Simulation summary

amorphous InGaZnO4 quenched at 270 K/ps, Zn atom (bonded to 4 O at 1.89 to 2.03 Å), no defects, quench #6
functional: r²SCAN with semicore states
remark: such values missed their lab check; a learned potential made the glass
⁶⁷Zn quadrupolar coupling constant C_Q: -21.2 MHz